DFT results

We ran r²SCAN+D3(BJ)-ATM on the (001) surface of AuBe (space group P213) (11.6 Å film) and found that its surface energy is 1.36 J/m2. When gamma′-Co3Nb(111) surface (10.3 Å film) is calculated with vdW-DF-cx (remark: doubtful: it includes the strain energy of another functional's geometry), the surface energy is 3.29 J/m2. We ran optB88-vdW on orthorhombic hafnium oxide(010) surface (space group P2_12_12, orthorhombic) (5.1 Å film) and found that its surface energy is 2.58 J/m2. We ran GGA-PBEsol on rhombohedral SnCdPAs(11-20) surface (space group R3m, rhombohedral) (6.4 Å film) and found that its surface energy is 0.52 J/m2. We ran GGA-PBEsol on trigonal Al6C3SeS2(10-10) surface (space group P31m, trigonal) (5.2 Å film) and found that its surface energy is 1.32 J/m2. When the (110) surface plane of vacancy-ordered double perovskite cesium hexachlorotungstate(IV) (7.2 Å film) is calculated with GGA-PBEsol, the surface energy is 0.11 J/m2. When hexagonal Nb2CP(11-20) surface (space group P6_3/mmc, hexagonal) (6.5 Å film) is calculated with rev-vdW-DF2 (remark: doubtful: it includes the strain energy of another functional's geometry), the surface energy is 2.79 J/m2. When the (010) surface of NbSb2 (space group C2/m) (3.6 Å film) is calculated with r²SCAN (remark: doubtful: it includes the strain energy of another functional's geometry), the surface energy is 1.07 J/m2. We ran r²SCAN on orthorhombic TiHfCSi(100) surface (space group Pmn2_1, orthorhombic) (6.1 Å film) (remark: doubtful: it includes the strain energy of another functional's geometry) and found that its surface energy is 2.25 J/m2. When rhombohedral FeCo(10-10) surface (space group R-3m, rhombohedral) (5.7 Å film) is calculated with GGA-PBEsol, the surface energy is 2.76 J/m2. When trigonal Al2NP(11-20) surface (space group P3m1, trigonal) (8.7 Å film) is calculated with GGA-PBE, the surface energy is 0.28 J/m2. When rhombohedral InZnScO4(11-20) surface (space group R3m, rhombohedral) (8.6 Å film) is calculated with DFT-LDA (remark: doubtful: it includes the strain energy of another functional's geometry), the surface energy is 1.28 J/m2.